DFT results

At the DFT (r2SCAN) level, MnPrB4 (Pbam) (remark: 4f moments left out) shows a net magnetic moment μ of 0.0 Bohr magnetons per atom.

According to DFT (r2SCAN), Th2La6O8Te5 (I4/mmm) has a net magnetic moment μ of 0.0 Bohr magnetons per atom.

According to r²SCAN+U, Bi3LuO6 (Cm) has a net magnetic moment μ of 0.0 Bohr magnetons per atom.

At the DFT (r2SCAN) level, ReMgN2 (P63/mmc) shows a net magnetic moment μ of 0.0 Bohr magnetons per atom.

According to r²SCAN+U, TaCr7Al7HgSb8O48 (C2) (remark: the magnetic order is undecided) has a net magnetic moment μ of 0.2 Bohr magnetons per atom.

At the r²SCAN+rVV10 level, Be2Hg16CuGdSe20 (P-4) (remark: the magnetic order is undecided) shows a net magnetic moment μ of 0.2 Bohr magnetons per atom.

According to r²SCAN+rVV10, WSr6O6F6 (R-3) has a net magnetic moment μ of 0.0 Bohr magnetons per atom.

According to DFT (r2SCAN), WSnNaCs4O3F9 (P3m1) has a net magnetic moment μ of 0.0 Bohr magnetons per atom.

At the r²SCAN+rVV10 level, LiYC2N4 (Pbcn) shows a net magnetic moment μ of 0.0 Bohr magnetons per atom.

According to DFT (r2SCAN), Al2GeSiAs2O12 (Cmm2) has a net magnetic moment μ of 0.0 Bohr magnetons per atom.

According to DFT (r2SCAN), Zr3O2 (R-3c) has a net magnetic moment μ of 0.0 Bohr magnetons per atom.

According to DFT (r2SCAN), BiNi4Ta (P4/nmm) has a net magnetic moment μ of 0.0 Bohr magnetons per atom.

According to DFT (r2SCAN), Ti7MoN8 (P-43m) has a net magnetic moment μ of 0.0 Bohr magnetons per atom.

At the HSE06+D3 level, Ag3LiCs4Te2S2 (P2) shows a net magnetic moment μ of 0.0 Bohr magnetons per atom.

At the hybrid DFT (HSE06) level, RbCu2PaS4 (C2/m) shows a net magnetic moment μ of 0.0 Bohr magnetons per atom.

At the r²SCAN+rVV10 level, Y8SiTe7Br2 (P-1) shows a net magnetic moment μ of 0.0 Bohr magnetons per atom.

According to DFT (r2SCAN), Zn2RuH6 (R-3) has a net magnetic moment μ of 0.0 Bohr magnetons per atom.

According to r²SCAN+rVV10, melilite-type MgBa2Ge2O7 has a net magnetic moment μ of 0.0 Bohr magnetons per atom.

According to DFT (r2SCAN), HfSiO (P4/nmm) has a net magnetic moment μ of 0.0 Bohr magnetons per atom.

At the DFT (r2SCAN) level, Ga5FeY17GdO36 (Cm) (remark: the magnetic order is undecided) shows a net magnetic moment μ of 0.0 Bohr magnetons per atom.

At the DFT (r2SCAN) level, Hf2K2O5 (C2/m) shows a net magnetic moment μ of 0.0 Bohr magnetons per atom.

According to DFT (r2SCAN), Ti2GeO6 (Pbcn) has a net magnetic moment μ of 0.0 Bohr magnetons per atom.

According to DFT (r2SCAN), MgIn14TcO24 (P-1) (remark: the magnetic order is undecided) has a net magnetic moment μ of 0.1 Bohr magnetons per atom.

According to DFT (r2SCAN), Hf3N4 (Imma) has a net magnetic moment μ of 0.0 Bohr magnetons per atom.

According to DFT (r2SCAN), MoWBe2N4 (Pmn21) has a net magnetic moment μ of 0.0 Bohr magnetons per atom.

According to DFT (r2SCAN), IrRuSb2Te2 (P21) has a net magnetic moment μ of 0.0 Bohr magnetons per atom.

According to r²SCAN+U+rVV10, Ni2Ca5O9 (P321) has a net magnetic moment μ of 0.0 Bohr magnetons per atom.

At the DFT (r2SCAN) level, Hf7Pt2N6 (R-3m) shows a net magnetic moment μ of 0.0 Bohr magnetons per atom.

According to HSE06+D3, In7TlP8S32 (P-4) has a net magnetic moment μ of 0.0 Bohr magnetons per atom.

At the DFT (r2SCAN) level, SnBeLiPN4 (Pc) shows a net magnetic moment μ of 0.0 Bohr magnetons per atom.

According to r²SCAN+rVV10, Sn5PtK4Ge4 (I4mm) has a net magnetic moment μ of 0.0 Bohr magnetons per atom.

At the r²SCAN+rVV10 level, MoTa3S8 (Cm) shows a net magnetic moment μ of 0.0 Bohr magnetons per atom.